Calculated properties

When a C atom (bonded to 2 C and S) of intact adsorbed PhSH on hydroxylated m-HfO<sub>2</sub>(-111) with terminal and bridging OH coverages of 2.3 and 2.3 nm⁻² (0.76 nm⁻² coverage) is calculated with HSE06 ΔSCF on r²SCAN+rVV10 geometries (remark: not checked against measurements), the core-level C 1s binding-energy shift (relative to C bonded to 2 C and S in gaseous PhSH) is -0.74 eV.